compound, space group, theory, remark, result
orthorhombic Ru₂SiTh, "Cmcm, no. 63", r²SCAN+rVV10, -, maximum local magnetic moment 0.24 μ_B; magnetization 0.00 T; absolute value of the spin polarization at E_F 0.00 %; energy change from FM to the most stable non-FM ordering -7 meV per magnetic atom
cubic Co₃Ni₅O₈, "Im3̄m, no. 229", r²SCAN+U, -, maximum local magnetic moment 2.57 μ_B; magnetization 0.00 T; energy change from FM to the most stable non-FM ordering -91 meV per magnetic atom
rhombohedral La₂Ru₃Ta, "R3̄m, no. 166", r²SCAN+rVV10, the magnetic order is undecided, maximum local magnetic moment 0.18 μ_B; magnetization 0.05 T; absolute value of the spin polarization at E_F 25 %; energy change from FM to the most stable non-FM ordering 1 meV per magnetic atom
rhombohedral Ca₃O₆Pt, "R3̄, no. 148", r2SCAN, -, maximum local magnetic moment 0.66 μ_B; magnetization 0.17 T; absolute value of the spin polarization at E_F 100 %; energy change from FM to the most stable non-FM ordering 19 meV per magnetic atom
Ba8CaAg3Bi4O24, Pm-3m, r²SCAN+rVV10, -, maximum local magnetic moment 0.36 μ_B; magnetization 0.03 T; absolute value of the spin polarization at E_F 17 %; energy change from FM to the most stable non-FM ordering 6 meV per magnetic atom
tetragonal BiCeOS₂, "P4/nmm, no. 129", r²SCAN+rVV10, the magnetic order is undecided, maximum local magnetic moment 0.75 μ_B; magnetization 0.09 T; absolute value of the spin polarization at E_F 79 %; energy change from FM to the most stable non-FM ordering 2 meV per magnetic atom
hexagonal Ga₂Mo, "P6₂22, no. 180", HSE06, -, maximum local magnetic moment 0.30 μ_B; magnetization 0.11 T
monoclinic BBeFe₁₄Pd₄₄, "Pm, no. 6", r2SCAN, -, maximum local magnetic moment 3.57 μ_B; magnetization 0.83 T; absolute value of the spin polarization at E_F 36 %; energy change from FM to the most stable non-FM ordering 16 meV per magnetic atom